Relaxed structures from a DFT study of interstitial H at the Sb core of the 30° Shockley partial in AlSb (F-43m)

They can include metastable forms and reference structures, such as a clean host or a free molecule. Learned potentials proposed many of the starting structures, and made any amorphous part.

The defect in the dipole's cell (Al288HSb288), relaxed in r2SCAN:
577
Lattice="23.3494 -21.4254 1.0394 22.1577 21.4254 -0.9375 0 0 17.4789" pbc="T T T"
Sb 13.616 10.248 -0.402
Al 16.157 11.128 -0.265
Al 31.303 11.164 -0.331
Sb 18.729 6.679 -0.215
Sb 26.317 6.674 -0.18
Al 21.259 7.561 -0.178
Al 28.832 7.565 -0.238
Sb 21.234 10.238 -0.193
Sb 28.799 10.239 -0.243
Al 23.76 11.126 -0.188
Sb 16.185 13.811 -0.234
Al 18.724 14.695 -0.158
Al 26.29 14.699 -0.184
Al 18.793 4.003 -0.141
Al 26.391 4 -0.119
Sb 23.768 13.804 -0.149
Sb 18.792 17.372 -0.062
Sb 26.333 17.377 -0.098
Al 16.446 0.446 0.04
Al 24.01 0.435 0.037
Al 21.331 18.278 -0.036
Sb 13.946 -0.472 0.095
Al 14.096 -3.139 0.286
Al 29.274 -3.121 0.253
Sb 31.916 -7.565 0.42
Sb 34.466 -3.914 0.416
Al 11.64 -6.7 0.484
Al 34.447 -6.619 0.523
Sb 11.597 -4.028 0.458
Sb 9.134 -7.602 0.639
Al 6.696 -3.149 0.764
Al 37.025 -3.072 0.912
Sb 6.883 -0.463 0.901
Al 4.389 0.461 1.021
Sb 44.88 -0.466 1.183
Al 42.388 0.447 1.246
Sb 4.633 3.133 1.316
Sb 37.196 -0.413 1.379
Al 7.196 4.01 1.381
Sb 7.248 6.691 1.491
Al 37.582 4.076 1.62
Sb 37.626 6.737 1.66
Al 9.8 7.543 1.693
Sb 12.418 3.077 1.823
Sb 35.075 3.254 1.813
Al 32.591 7.628 1.805
Sb 32.57 10.289 1.829
Al 12.348 11.168 1.759
Al 14.956 3.993 1.95
Sb 14.908 6.675 1.866
Sb 30.099 6.683 1.938
Sb 17.432 10.242 1.933
Al 30.164 4.006 2.005
Sb 22.528 6.67 2.014
Al 17.445 7.562 1.957
Al 25.049 7.555 2.005
Sb 25.015 10.229 1.994
Al 19.965 11.127 1.989
Al 27.533 11.115 1.952
Sb 19.984 13.806 2.029
Sb 27.52 13.784 1.991
Al 22.514 14.699 2.046
Sb 32.745 -0.458 2.118
Sb 20.077 3.112 2.063
Sb 27.658 3.108 2.069
Al 22.599 3.996 2.078
Sb 22.574 17.378 2.14
Al 25.103 18.287 2.111
Sb 17.711 -0.451 2.248
Sb 25.309 -0.46 2.217
Al 20.223 0.441 2.22
Al 27.819 0.435 2.18
Al 12.748 0.452 2.282
Sb 20.402 -18.299 2.399
Al 22.924 -17.392 2.361
Sb 22.998 -14.717 2.445
Al 22.996 -6.69 2.446
Sb 22.934 -4.016 2.37
Al 17.863 -3.122 2.387
Al 25.456 -3.132 2.378
Al 17.978 -13.806 2.507
Al 25.527 -13.824 2.455
Sb 17.983 -11.135 2.531
Sb 25.553 -11.147 2.483
Al 28.087 -10.265 2.53
Al 20.5 -10.25 2.483
Sb 20.476 -7.576 2.461
Sb 28.078 -7.586 2.499
Al 15.415 -6.696 2.535
Sb 15.358 -4.024 2.471
Sb 30.569 -4.016 2.479
Al 33.093 -3.081 2.532
Al 30.61 -6.693 2.58
Al 35.056 0.716 2.624
Sb 33.171 -11.184 2.687
Al 12.929 -10.251 2.652
Sb 12.901 -7.58 2.662
Sb 35.718 -7.559 2.74
Al 10.386 -3.3 2.736
Al 7.873 -6.759 2.852
Sb 7.869 -4.101 2.933
Al 38.266 -6.706 2.979
Sb 10.412 -0.642 3.001
Sb 38.326 -4.025 3.073
Al 8.022 0.494 3.148
Al 40.888 -3.149 3.17
Sb 3.131 -0.454 3.207
Al 0.624 0.452 3.286
Sb 41.146 -0.479 3.41
Al 38.65 0.394 3.518
Sb 8.464 3.117 3.591
Sb 38.806 3.094 3.754
Al 11.062 3.905 3.948
Sb 11.07 6.612 3.917
Al 36.367 7.623 3.854
Al 33.873 4.181 4.006
Sb 33.832 6.82 3.996
Al 13.606 7.545 4.028
Sb 13.613 10.243 3.97
Al 31.312 11.137 4.04
Al 28.835 7.566 4.129
Sb 28.799 10.237 4.127
Al 16.152 11.131 4.106
Sb 16.176 13.817 4.138
Sb 16.262 3.105 4.171
Sb 31.43 3.106 4.177
Al 18.791 4 4.23
Al 26.389 3.996 4.247
Sb 18.727 6.675 4.156
Sb 26.321 6.67 4.187
Al 21.256 7.558 4.192
Sb 21.232 10.235 4.176
Al 23.758 11.124 4.183
Sb 23.766 13.801 4.222
Al 18.717 14.696 4.216
Al 26.287 14.695 4.193
Al 31.527 0.409 4.327
Sb 23.878 3.106 4.271
Sb 18.779 17.375 4.319
Sb 26.33 17.373 4.28
Al 21.317 18.28 4.336
Sb 21.529 -0.455 4.398
Sb 29.028 -0.463 4.408
Al 16.461 0.44 4.439
Al 24.036 0.434 4.387
Sb 24.175 -18.293 4.537
Al 26.715 -17.394 4.548
Al 21.658 -3.126 4.541
Sb 13.957 -0.466 4.542
Al 19.148 -17.402 4.598
Sb 26.79 -14.715 4.64
Al 21.738 -13.825 4.636
Sb 24.266 -7.582 4.639
Al 19.208 -6.69 4.643
Sb 19.146 -4.018 4.568
Sb 26.737 -4.026 4.585
Al 29.262 -3.126 4.629
Sb 19.22 -14.723 4.675
Al 29.331 -13.831 4.71
Sb 21.758 -11.148 4.665
Sb 29.364 -11.146 4.729
Al 16.721 -10.252 4.723
Al 24.283 -10.258 4.664
Sb 16.695 -7.583 4.704
Al 26.795 -6.701 4.67
Al 14.107 -3.143 4.666
H 10.73 -0.58 4.687
Sb 14.209 -11.143 4.807
Al 31.905 -10.258 4.848
Sb 31.919 -7.562 4.79
Sb 34.483 -3.912 4.781
Al 11.656 -6.751 4.895
Al 34.453 -6.619 4.89
Sb 11.63 -4.086 4.935
Sb 9.138 -7.625 5.018
Al 6.691 -3.152 5.159
Al 35.109 0.716 5.24
Al 37.063 -3.106 5.26
Sb 6.861 -0.467 5.344
Al 4.371 0.46 5.424
Sb 44.843 -0.461 5.554
Al 42.338 0.446 5.639
Sb 37.421 -0.48 5.725
Sb 4.624 3.132 5.695
Al 7.182 4.016 5.776
Sb 7.244 6.695 5.868
Al 37.606 4.08 5.95
Sb 37.633 6.739 6.015
Sb 35.116 3.232 6.137
Al 9.797 7.544 6.068
Al 12.345 11.169 6.129
Sb 12.395 3.027 6.209
Sb 14.898 6.652 6.238
Al 32.584 7.627 6.211
Sb 32.571 10.282 6.218
Al 14.941 3.964 6.322
Al 30.153 4.006 6.343
Sb 30.092 6.681 6.308
Al 17.436 7.55 6.326
Sb 17.426 10.232 6.3
Al 27.535 11.112 6.324
Sb 20.088 3.113 6.43
Sb 27.649 3.106 6.438
Al 22.608 3.998 6.447
Sb 22.533 6.672 6.382
Al 25.053 7.556 6.372
Sb 25.016 10.229 6.364
Al 19.96 11.118 6.358
Sb 19.98 13.797 6.396
Sb 27.522 13.782 6.365
Al 22.508 14.693 6.415
Sb 32.958 -0.397 6.475
Sb 22.563 17.37 6.505
Al 25.087 18.282 6.483
Sb 17.791 -0.461 6.595
Sb 25.279 -0.465 6.598
Al 20.281 0.444 6.574
Al 27.777 0.432 6.577
Al 22.916 -17.393 6.732
Sb 22.93 -4.019 6.74
Al 25.45 -3.135 6.748
Sb 20.39 -18.299 6.772
Sb 22.994 -14.716 6.815
Al 25.524 -13.821 6.825
Sb 20.475 -7.577 6.83
Al 22.994 -6.692 6.816
Sb 15.392 -4.044 6.832
Sb 30.592 -3.993 6.844
Al 17.89 -3.134 6.753
Al 12.669 0.397 6.767
Al 17.983 -13.804 6.87
Sb 17.984 -11.136 6.899
Sb 25.553 -11.143 6.853
Al 28.089 -10.258 6.905
Al 20.5 -10.25 6.852
Sb 28.086 -7.577 6.87
Al 15.437 -6.717 6.9
Al 30.621 -6.677 6.948
Al 33.123 -3.046 6.89
Al 12.949 -10.317 7.017
Sb 12.948 -7.667 7.021
Sb 33.169 -11.183 7.058
Sb 35.713 -7.558 7.113
Al 7.877 -6.761 7.224
Al 10.387 -3.281 7.195
Sb 7.87 -4.101 7.322
Al 38.259 -6.703 7.359
Sb 38.306 -4.02 7.469
Al 40.863 -3.137 7.548
Sb 3.085 -0.459 7.575
Al 0.601 0.459 7.641
Al 8.009 0.467 7.608
Sb 10.388 -0.672 7.84
Sb 41.053 -0.458 7.815
Al 38.547 0.474 7.968
Sb 8.462 3.105 7.969
Sb 38.783 3.15 8.138
Al 36.375 7.591 8.227
Al 11.06 3.91 8.324
Sb 11.068 6.614 8.287
Sb 13.612 10.242 8.337
Al 33.869 4.052 8.352
Sb 33.858 6.721 8.357
Al 13.605 7.546 8.396
Al 31.301 11.143 8.412
Sb 16.28 3.107 8.536
Sb 31.393 3.13 8.537
Sb 18.733 6.68 8.524
Al 28.831 7.556 8.502
Sb 21.232 10.237 8.546
Sb 28.796 10.227 8.498
Al 16.153 11.124 8.474
Sb 16.18 13.807 8.504
Al 31.606 0.467 8.618
Sb 23.88 3.106 8.644
Al 18.803 4.006 8.595
Al 26.392 3.997 8.62
Sb 26.316 6.67 8.559
Al 21.261 7.561 8.56
Al 23.757 11.123 8.553
Sb 23.76 13.8 8.593
Al 18.718 14.692 8.58
Al 26.28 14.692 8.563
Sb 29.097 -0.454 8.745
Sb 18.781 17.37 8.676
Sb 26.31 17.367 8.651
Al 21.316 18.278 8.702
Sb 14.12 -0.497 8.849
Sb 21.526 -0.456 8.784
Al 16.576 0.448 8.774
Al 24.027 0.434 8.772
Sb 24.169 -18.29 8.907
Al 26.708 -17.387 8.923
Sb 19.153 -4.024 8.945
Al 21.662 -3.128 8.915
Al 19.144 -17.393 8.973
Sb 19.215 -14.715 9.048
Sb 26.786 -14.71 9.01
Al 21.735 -13.821 9.007
Sb 21.757 -11.144 9.035
Al 24.282 -10.255 9.034
Sb 24.268 -7.578 9.009
Al 19.211 -6.696 9.017
Al 26.797 -6.695 9.039
Sb 26.743 -4.018 8.953
Al 14.145 -3.178 9.028
Al 29.272 -3.121 8.992
Al 29.33 -13.837 9.091
Sb 29.363 -11.151 9.103
Al 16.72 -10.265 9.096
Sb 16.7 -7.594 9.081
Sb 14.212 -11.175 9.191
Al 31.903 -10.259 9.218
Sb 31.914 -7.563 9.161
Al 11.694 -6.872 9.236
Sb 11.714 -4.244 9.249
Sb 34.466 -3.912 9.155
Al 34.446 -6.617 9.263
Sb 9.141 -7.628 9.387
Al 6.66 -3.138 9.529
Al 37.025 -3.07 9.65
Sb 6.722 -0.453 9.74
Al 4.265 0.479 9.805
Sb 44.854 -0.466 9.91
Al 42.368 0.45 9.978
Sb 37.199 -0.41 10.115
Sb 4.612 3.139 10.069
Al 7.192 3.986 10.164
Sb 7.245 6.673 10.246
Al 37.582 4.077 10.363
Sb 37.625 6.737 10.408
Al 9.795 7.54 10.44
Al 32.59 7.615 10.546
Al 12.345 11.166 10.498
Sb 12.445 3.062 10.561
Sb 35.075 3.254 10.554
Sb 14.914 6.675 10.603
Sb 32.574 10.273 10.57
Al 14.972 3.995 10.687
Al 30.162 4.001 10.746
Sb 30.097 6.676 10.679
Al 17.449 7.564 10.695
Al 25.053 7.559 10.744
Sb 17.431 10.243 10.672
Sb 25.019 10.232 10.733
Al 19.964 11.126 10.729
Al 27.537 11.118 10.691
Sb 27.531 13.789 10.728
Sb 10.448 -0.688 10.82
Sb 20.088 3.115 10.8
Sb 27.656 3.105 10.81
Al 22.607 4 10.816
Sb 22.533 6.674 10.753
Sb 19.977 13.804 10.768
Al 22.504 14.695 10.786
Sb 32.745 -0.457 10.859
Al 27.816 0.432 10.923
Sb 22.551 17.371 10.879
Al 25.072 18.281 10.853
Sb 17.79 -0.458 10.988
Sb 25.306 -0.46 10.963
Al 12.844 0.432 10.984
Al 20.278 0.446 10.961
Sb 20.393 -18.297 11.138
Al 22.913 -17.387 11.101
Sb 22.934 -4.016 11.114
Al 17.896 -3.131 11.126
Al 25.455 -3.131 11.119
Sb 22.992 -14.712 11.185
Al 17.977 -13.806 11.249
Al 25.521 -13.82 11.196
Sb 25.549 -11.143 11.223
Al 20.499 -10.25 11.225
Sb 20.476 -7.576 11.207
Sb 28.075 -7.584 11.241
Al 22.996 -6.69 11.188
Sb 15.403 -4.047 11.213
Sb 30.567 -4.014 11.219
Sb 17.982 -11.136 11.277
Al 28.084 -10.263 11.276
Al 15.439 -6.719 11.274
Al 30.608 -6.692 11.321
Al 33.093 -3.081 11.272
Sb 33.168 -11.186 11.427
Al 12.953 -10.325 11.399
Sb 12.954 -7.677 11.415
Al 10.43 -3.308 11.39
Al 35.057 0.715 11.365
Sb 35.716 -7.56 11.479
Al 7.884 -6.742 11.59
Al 38.264 -6.706 11.718
Sb 7.895 -4.08 11.667
Sb 38.323 -4.025 11.813
Al 40.883 -3.148 11.911
Al 8.177 0.394 11.881
Sb 3.023 -0.46 11.96
Al 0.547 0.462 12.033
Sb 41.144 -0.478 12.152
Al 38.648 0.394 12.262
Sb 8.518 3.048 12.329
Sb 38.802 3.095 12.499
Sb 11.079 6.609 12.65
Al 36.37 7.619 12.611
Al 11.092 3.9 12.689
Al 33.873 4.18 12.749
Sb 33.833 6.818 12.74
Sb 13.614 10.246 12.707
Al 13.611 7.55 12.763
Al 16.153 11.133 12.845
Al 31.312 11.139 12.775
Sb 16.277 3.113 12.907
Sb 31.43 3.105 12.919
Sb 18.734 6.68 12.894
Sb 26.322 6.671 12.928
Al 21.261 7.562 12.931
Al 28.836 7.567 12.868
Sb 21.235 10.238 12.915
Sb 28.801 10.237 12.865
Al 23.76 11.126 12.921
Sb 16.175 13.818 12.878
Al 26.286 14.698 12.925
Sb 23.877 3.107 13.014
Al 18.802 4.006 12.966
Al 26.389 3.996 12.989
Sb 23.766 13.802 12.959
Al 18.715 14.696 12.957
Sb 26.328 17.373 13.005
Al 16.503 0.447 13.138
Al 24.036 0.436 13.139
Al 31.526 0.409 13.069
Sb 18.773 17.375 13.061
Al 21.31 18.28 13.081
Sb 14.026 -0.471 13.219
Sb 21.529 -0.452 13.163
Sb 29.026 -0.463 13.151
Sb 24.159 -18.289 13.279
Al 19.144 -17.4 13.341
Al 26.7 -17.384 13.295
Sb 19.15 -4.016 13.324
Sb 26.735 -4.024 13.327
Al 21.66 -3.124 13.289
Sb 19.218 -14.721 13.419
Sb 26.783 -14.708 13.382
Al 21.735 -13.823 13.379
Sb 21.756 -11.146 13.408
Al 24.28 -10.257 13.406
Sb 24.264 -7.581 13.382
Al 19.21 -6.688 13.392
Al 26.793 -6.698 13.411
Al 14.12 -3.147 13.378
Al 29.261 -3.126 13.37
Al 29.33 -13.838 13.459
Sb 29.364 -11.151 13.471
Al 16.721 -10.251 13.472
Sb 16.698 -7.582 13.461
Sb 31.919 -7.563 13.529
Sb 34.483 -3.913 13.521
Sb 14.213 -11.15 13.583
Al 31.904 -10.259 13.588
Al 11.675 -6.776 13.584
Al 34.452 -6.619 13.629
Sb 11.66 -4.126 13.587
Sb 9.148 -7.624 13.748
Al 6.682 -3.127 13.881
Al 37.063 -3.106 14.002
Sb 6.792 -0.445 14.033
Al 35.112 0.715 13.981
Al 4.317 0.469 14.122
Sb 44.823 -0.462 14.318
Al 42.324 0.445 14.393
Sb 4.627 3.132 14.424
Sb 37.424 -0.481 14.469
Al 7.211 3.967 14.503
Sb 7.254 6.66 14.6
Al 37.606 4.08 14.699
Sb 37.634 6.74 14.771
Al 9.8 7.537 14.799
Sb 12.442 3.057 14.936
Sb 35.117 3.231 14.878
Al 12.345 11.167 14.867
Sb 10.3 -0.607 14.975
Sb 14.914 6.677 14.973
Sb 30.093 6.686 15.049
Al 32.585 7.635 14.951
Sb 17.433 10.243 15.039
Sb 32.57 10.293 14.957
Al 14.961 3.995 15.057
Al 30.153 4.01 15.084
Sb 22.533 6.673 15.123
Al 17.448 7.564 15.063
Al 25.054 7.559 15.112
Sb 25.02 10.233 15.102
Al 19.967 11.125 15.097
Al 27.538 11.122 15.06
Sb 19.986 13.803 15.135
Sb 27.531 13.793 15.094
Sb 32.96 -0.397 15.215
Sb 20.083 3.115 15.173
Sb 27.65 3.108 15.179
Al 22.604 3.998 15.189
Al 22.514 14.697 15.152
Sb 22.573 17.374 15.243
Al 25.099 18.284 15.213
Sb 25.277 -0.463 15.348
Al 20.245 0.445 15.329
Al 27.776 0.435 15.321
Sb 17.74 -0.449 15.357
Al 12.674 0.401 15.351
Sb 20.385 -18.3 15.514
Al 22.909 -17.391 15.475
Sb 22.929 -4.017 15.488
Al 17.871 -3.121 15.497
Al 25.449 -3.133 15.493
Sb 22.992 -14.715 15.557
Al 17.982 -13.802 15.616
Al 25.521 -13.819 15.568
Sb 17.983 -11.132 15.648
Sb 25.553 -11.141 15.593
Al 28.088 -10.256 15.642
Al 20.5 -10.248 15.597
Sb 20.473 -7.575 15.579
Sb 28.087 -7.575 15.608
Al 15.422 -6.695 15.645
Al 22.993 -6.69 15.561
Sb 15.368 -4.022 15.579
Sb 30.593 -3.993 15.584
Al 33.124 -3.046 15.63
Al 30.622 -6.677 15.688
Al 10.376 -3.124 15.73
Sb 33.17 -11.189 15.794
Al 12.936 -10.269 15.773
Sb 12.917 -7.605 15.781
Sb 35.713 -7.56 15.852
Al 7.884 -6.734 15.946
Sb 7.9 -4.076 16.022
Al 38.259 -6.703 16.1
Sb 38.306 -4.021 16.211
Al 8.212 0.42 16.209
Al 40.865 -3.138 16.293
Sb 3.108 -0.458 16.314
Al 0.619 0.456 16.391
Sb 41.053 -0.461 16.57
Al 38.548 0.47 16.715
Sb 8.497 3.074 16.703
Sb 38.786 3.144 16.88
Al 11.072 3.917 17.036
Sb 11.077 6.62 17.02
Al 36.367 7.614 16.972
Al 33.87 4.057 17.092
Sb 33.857 6.728 17.097
Al 13.611 7.552 17.132
Sb 16.265 3.113 17.278
Sb 31.395 3.133 17.276
Al 31.609 0.47 17.357
Sb 23.877 3.107 17.386
Sb 21.502 -0.453 17.532
Sb 29.102 -0.453 17.484
Sb 24.176 -18.291 17.643
Al 19.145 -17.395 17.717
Al 26.717 -17.39 17.652
Sb 26.791 -14.713 17.748
Al 21.737 -13.822 17.749
Sb 24.271 -7.579 17.749
Sb 19.135 -4.014 17.689
Sb 26.746 -4.018 17.693
Al 21.649 -3.125 17.658
Sb 19.218 -14.717 17.789
Al 29.336 -13.839 17.811
Sb 29.366 -11.153 17.835
Sb 21.761 -11.145 17.776
Al 16.713 -10.25 17.839
Al 24.285 -10.255 17.775
Sb 16.685 -7.578 17.825
Al 19.2 -6.688 17.76
Al 26.8 -6.694 17.778
Sb 14.199 -11.143 17.941
Al 31.905 -10.262 17.954
